1. free-standing ZrO2 slab (parent phase: antipolar orthorhombic Pbca, orientation: (010), cation layers: 2), indices in the a, b, c = 10.1, 5.3, 5.1 Å setting, adsorbate-free: r2SCAN+rVV10 (remark: not checked against measurements; the film left that phase as it relaxed, and what it became depends on the search) distance between cation planes 1 and 2, counting inward from the surface (average of top and bottom faces) 2.331 Å
2. unsupported (111) nanosheet comprising 5 cationic layers of m-HfO2 (P21/c), 3 HCl(ads) per side per cell, cell area 49 Å²: r2SCAN+rVV10 (remark: not checked against measurements; sensitive to the arrangement of H) cation interlayer distance d_1,2, counted from the higher-vacuum-level face 2.826 Å, cation interlayer distance d_2,3, counted from the higher-vacuum-level face 2.819 Å, cation interlayer distance d_3,4, counted from the higher-vacuum-level face 2.809 Å, cation interlayer distance d_4,5, counted from the higher-vacuum-level face 2.809 Å
3. unsupported (100) nanosheet comprising 6 cationic layers of m-Hf0.5Zr0.5O2 (P21/c), alternating Hf/Zr layers, coverage of 1 HCl per 27 Å² surface cell on each side: r2SCAN+rVV10 (remark: not checked against measurements; sensitive to the arrangement of H) cation interlayer distance d_1,2, counted from the higher-vacuum-level face 2.256 Å, cation interlayer distance d_2,3, counted from the higher-vacuum-level face 2.795 Å, cation interlayer distance d_3,4, counted from the higher-vacuum-level face 2.249 Å, cation interlayer distance d_4,5, counted from the higher-vacuum-level face 2.793 Å, cation interlayer distance d_5,6, counted from the higher-vacuum-level face 2.253 Å
4. free-standing (101)-oriented anatase TiO2 film (I41/amd, 4 cation layers thick), oxygen added in peroxide form, 2 O per side in a 39 Å² (2×1) cell: r2SCAN+rVV10 (remark: not checked against measurements) distance between cation planes 1 and 2, counting inward from the surface (average of top and bottom faces) 3.501 Å, distance between cation planes 2 and 3, counting inward from the surface (average of top and bottom faces) 3.495 Å
5. freestanding (001)-oriented film of θ-phase Al2O3 (C2/m, 6 cation layers thick), indexed with a = 11.8 Å, b = 2.9 Å, c = 5.6 Å, (2×1) slab, each surface with 5 adsorbed H2O per 34 Å²: r2SCAN+rVV10 (remark: not checked against measurements) distance between cation planes 1 and 2, counting inward from the surface (average of top and bottom faces) 2.613 Å, distance between cation planes 2 and 3, counting inward from the surface (average of top and bottom faces) 2.841 Å, distance between cation planes 3 and 4, counting inward from the surface (average of top and bottom faces) 2.608 Å
6. a free-standing (100) film of 5 cation layers cut from rock salt (Fm-3m) ZnO, bare: r2SCAN+rVV10 (remark: not checked against measurements) distance between cation planes 1 and 2, counting inward from the surface (average of top and bottom faces) 2.091 Å, distance between cation planes 2 and 3, counting inward from the surface (average of top and bottom faces) 2.135 Å
7. a free-standing (010) film of 9 cation layers cut from β (C2/m) Ga2O3, indexed on a 12.2 × 3.0 × 5.8 Å cell, bare: r2SCAN+rVV10 (remark: not checked against measurements) distance between cation planes 1 and 2, counting inward from the surface (average of top and bottom faces) 1.523 Å, distance between cation planes 2 and 3, counting inward from the surface (average of top and bottom faces) 1.515 Å, distance between cation planes 3 and 4, counting inward from the surface (average of top and bottom faces) 1.529 Å, distance between cation planes 4 and 5, counting inward from the surface (average of top and bottom faces) 1.519 Å